M-yttrium niobate, tin-on-niobium substitution, substitution level 1/4 / r2SCAN / net spin moment of the cell: 1 μB / largest spin moment on one atom: 0.252 μB
TiSe2O6 (No. 146), vanadium-on-titanium substitution, substitution level 1/4 / rVV10 / net spin moment of the cell: 1 μB / largest spin moment on one atom: 0.808 μB
m-lanthanum vanadate, arsenic-on-oxygen substitution (site 1 of 4), substitution level 1/16 / LDA+U / net spin moment of the cell: 1 μB / largest spin moment on one atom: 0.304 μB
hexagonal gadolinium indate, zinc-on-indium substitution, substitution level 1/6 / r2SCAN / net spin moment of the cell: 43 μB / largest spin moment on one atom: 6.926 μB